formula, symmetry, method, depth of the polar well [meV per atom], barrier to reversing the polarisation [meV per atom]
orthorhombic BaVF4, Cmc21, "r2SCAN+U, an upper bound", 23.2, 23.2
monoclinic Rb3Fe2GaO6, P21, "r2SCAN, an upper bound", -4.2, 6.9